First-principles data

W3TaSi2C6 (P3m1, No. 156); PBEsol (remark: without LO-TO splitting); ω_max(Γ): 756 1/cm
Sc2Ru3Ir (R-3m); HSE06 (remark: without LO-TO splitting); ω_max(Γ): 288 1/cm
ScAg4Al (F-43m, No. 216), lattice parameters set to ScCu4Al values; PBEsol (remark: without LO-TO splitting); ω_max(Γ): 507 1/cm
PdFeOTe (P4/nmm); MACE-MPA-0 (machine-learned potential) (remark: doubtful: this method may have relaxed the cell to another structure than the given one; without LO-TO splitting); ω_max(Γ): 478 1/cm
Pt8NiPd (P4/m, No. 83), under biaxial strain of +1.6% in the (001) plane; r2SCAN (remark: without LO-TO splitting); ω_max(Γ): 196 1/cm
ReRh2 (Cmcm, No. 63); r2SCAN (remark: without LO-TO splitting); ω_max(Γ): 259 1/cm
TaNi2As2 (P-3m1); HSE06 (remark: without LO-TO splitting); ω_max(Γ): 312 1/cm
LaNbS4 (P2/c, No. 13); r2SCAN (remark: without LO-TO splitting); ω_max(Γ): 419 1/cm